| Crystal | Symmetry | Functional | Result |
|---|---|---|---|
| SnMg3O4 | P-4m2 | hybrid DFT (HSE06) | calculated density 3.928 g cm⁻³; mean nearest-neighbour (NN) spacing 2.029 angstrom; lattice constant a 3.316 angstrom; c-axis lattice parameter 9.826 angstrom; ⟨dNN⟩ (Sn site, 4-fold coordination) 2.318 angstrom |
| AgPN2 | I-42d | DFT (r2SCAN) | calculated density 6.280 g cm⁻³; mean nearest-neighbour (NN) spacing 1.831 angstrom; lattice constant a 4.868 angstrom; c-axis lattice parameter 7.447 angstrom; ⟨dNN⟩ (Ag site, 4-fold coordination) 2.396 angstrom |